Simulation summary

When MgScGa (Pnma) is calculated with PET-OMAD-S (machine-learned potential), the lowest optical phonon at the zone centre (negative if imaginary) is 72.50 cm⁻¹.
We ran HSE06 on Nb₂Sn₃Pb (Fdd2) and found that its volume is 22.6 Å³/atom.
When Ag₂ZrCl₆ (R-3) is calculated with r2SCAN, the formation energy is -1.44 eV/atom.
We ran PBEsol on a Pb atom occupying a Sb lattice site (9-fold site) in CaCo₆Sb₄ (P-6m2) (1 in 12) (remark: doubtful) and found that its net spin moment of the cell is 2.804 μB and its largest spin moment on one atom is 0.226 μB.
When a Si atom occupying a S lattice site in tungstenite (WS₂) (P6₃/mmc) (1 in 16) is calculated with rVV10 (remark: doubtful: the moment doesn't fit the electron count, so bands are partly filled on this k-mesh), the net spin moment of the cell is 0.694 μB and the largest spin moment on one atom is 0.200 μB.
When a (11-20) slab of La₂PTe (R3m) (12.7 Å film) is calculated with BEEF-vdW, the density of states within about 0.2 eV of the Fermi level is 0.618 states/eV per atom.
When a (100) film of HfTiV2O8 (about 10 Å thick (on the ordered crystal's own axes), with S for the outermost O) is calculated with HISS (remark: doubtful: this k-mesh is coarse for a metal), the work function is 6.82 eV.
When a (001) slab of KInS (Cmcm) (6.0 Å film) is calculated with TM, the calculated smallest direct gap is 1.736 eV.
When a sheet of Ti₂PS₂ (R-3m) (3 layers) is calculated with rVV10, the work function is 5.74 eV.
When a sheet of ScOCl (Pmmn) (3 layers) is calculated with r²SCAN+rVV10, the ionization potential is 8.68 eV.
We ran SevenNet-0 (machine-learned potential) on a neutral Ga monovacancy in CaGaSn (P6₃/mmc) (36-atom cell, from the pure elements) and found that its formation energy is 0.69 eV.
When a (001) slab of TaPd₃ (P2₁/m) (9.0 Å film) is calculated with HSE06, the work function is 4.72 eV.